First-principles data

the third transition state in the aqueous cleavage of the W-N bond of WO2(OH)-NHWO2OH (a cluster model of the oxidised surface of a nitride of W) by H3PO4 (3 further explicit waters, etchant at 1 mol/L, a path on which the metal first binds the new group; at this point: W-N breaks) was studied in ωB97M-V/SMD//B3LYP-D4 (remark: the vibrations don't confirm a saddle), where its Wiberg bond index of the W–N bond to the leaving group equals 0.04, its intrinsic atomic orbital partial charge on the central tungsten atom equals 2.07 e and its charge of the departing N atom in the intrinsic atomic orbital basis equals -0.90 e.